Within r2SCAN+rVV10, wurtzite Al0.67Sc0.33N with Lu on 2.08% of the cation sites (stress-free, one quasi-random Al31Sc16LuN48 cell, uniform polarization reversal through the layered hexagonal structure) is found to have an average volume per cation in the transition-state structure of 22.24 Å^3, a (c/a)_TS of 1.293 and a calculated band gap (at the transition state) of 1.97 eV.

Within r2SCAN+rVV10, polar orthorhombic (Pca21) ZrO2 with Ca on 3.12% of the cation sites and compensating vacancies on 1.56% of the O sites (stress-free, one quasi-random Zr31CaO63 cell, uniform polarization reversal through the tetragonal structure) is found to have an average volume per cation in the transition-state structure of 34.09 Å^3 and a calculated band gap (at the transition state) of 4.21 eV.

Within r2SCAN+rVV10, tetragonal (P42/nmc) HfO2 with Al on 12.5% of the cation sites, Ge on 6.25% of the cation sites and compensating vacancies on 3.12% of the O sites (stress-free, one quasi-random Hf26Al4Ge2O62 cell) (remark: the tetragonal cell is distorted, and is tetragonal only on average) is found to have a cell volume divided by the number of cation sites of 32.27 Å^3.

ZrO2 + 12.5 at.% Y (cation basis), orthorhombic Pbca, antipolar, with 3.12% of O sites empty to balance the dopant charge (stress-free, one quasi-random Zr28Y4O62 cell) was studied in r2SCAN+rVV10, where its cell volume divided by the number of cation sites equals 34.46 Å^3.